Task: estimate the WC result for neutral V(Cl) in cesium tetrachloroplatinate (Cs2PtCl4) (#123) (pure-element reservoirs, 28-atom supercell) (remark: doubtful: it includes the strain energy of another functional's geometry).
Answer: E_f 3.21 eV